Computed values

Task: estimate the DFT (PBEsol) result for a sheet of ScSbSe2Te.
Answer: minimum optical phonon frequency ω_min at the Γ point (imaginary modes negative) 51.36 cm-1